Computed values

| Crystal | Symmetry | Functional | B0 [GPa] |
|---|---|---|---|
| AgAlSnTe₄ | I4̄, tetragonal | MACE-MPA-0 (machine-learned potential) | 25 |
| Ti₆Ru₂CoNiCu₂ | I4mm, tetragonal | DFT (PBEsol) | 183 |
| BaLaNi₂P₂ | P3̄m1, trigonal | HSE06 hybrid DFT | 90 |
| CdLa₂PbO₆ | R3, rhombohedral | DFT (PBEsol) | 102 |
| Cd₂AsAt | I4̄2d, tetragonal | DFT (PBEsol) | 34 |
| HfZrSnSe₆ | P312, trigonal | rVV10 | 35 |
| TaRuNiCu | I4̄m2, tetragonal | DFT (PBEsol) | 242 |
| SrZn₂GaSn | Imm2, orthorhombic | r2SCAN meta-GGA | 55 |